DFT results

crystal; space group; case; theory; remark; result; experiment
Mg7 Se6 Te1; #160; -; DFT-PBEsol; -; "harmonic mean of the directional hole effective masses 0.492 mₑ; isotropic shear modulus μ (Hill approximation) 14.35 GPa; Hill-averaged Young's modulus 38.95 GPa; single-crystal elastic constant C11 69.46 GPa; single-crystal elastic constant C12 35.47 GPa"; -
LaYRuPd; F-43m; -; DFT-PBEsol; -; "single-crystal elastic constant C44 21.57 GPa; intraband plasma frequency ωp (isotropic average) 3.438 eV; product of resistivity and electron mean free path, averaged over directions 16.35 10⁻¹⁶ Ω m²; Voigt-Reuss-Hill Poisson ratio ν_VRH 0.394; polycrystalline longitudinal elastic wave velocity vl 3.933 km/s; transverse wave speed cT in a polycrystalline solid 1.644 km/s"; -
Cd1 Cu2 Ge1 Se2 Te2; #5; -; DFT-PBEsol; -; enthalpy of formation -0.21 eV/atom; -
AlRh2Si (aluminum rhodium silicide); #123; -; hybrid DFT (HSE06); -; "DOS within ~0.2 eV of EF 0.234 states/eV per atom; ⟨vF⟩ 7.584 10⁵ m/s"; -
stannite Cu2CdSiTe4; #121; +1% isotropic strain within the (001) plane; DFT-PBEsol; without LO-TO splitting; highest Γ-point phonon frequency 345 cm⁻¹; -
LaOsSi3 (lanthanum osmium silicide); #107; -; PET-OMat-S (machine-learned potential); -; atomic volume 18.5 Å³/atom; -
La2Ir2Ni; Immm; -; PET-OMat-S (machine-learned potential); -; lowest zone-center optical phonon frequency (negative if imaginary) 60.51 cm⁻¹; -
Zr8AlIn intermetallic; #83; -; r2SCAN+SOC; -; enthalpy of formation -0.20 eV/atom; -
Cd3Sb2 (cadmium antimonide); #164; -; OFR2; -; DOS within ~0.2 eV of EF 0.317 states/eV per atom; -
F3 O3 Rb3 W1; #146; -; DFT (r2SCAN); -; atomic volume 19.0 Å³/atom; -
In2Ga2AlN5 (indium gallium aluminum nitride); #119; -; DFT-PBEsol; -; electron effective mass m* 0.11 mₑ; -
Ba2AlTaO6 (barium aluminum tantalum oxide); #225; -; DFT-PBEsol; -; ε(0) 22.9; -
As1 B1 Ga1 N1; #187; -1% isotropic strain within the (0001) plane; PET-OMAD-S+D3(BJ) (machine-learned potential); doubtful: it relaxed to a cell whose proportions differ from the given one's by over 8%; "elastic strain energy 5.050 meV/atom; mean in-plane stress σ∥ (positive = tensile) -5.545 GPa"; -
fluorite-type SrF2; -; -; AFQMC; -; cohesive energy per atom 5.374 eV/atom; cohesive energy 5.28 eV per atom (heats of formation)
YTi3 intermetallic; #63; in the ScTi3 lattice; hybrid DFT (HSE06); -; calculated bandgap 0.00 eV; -
C5 Ge1 Si4; #82; -; DFT (r2SCAN); -; bulk modulus B 219 GPa; -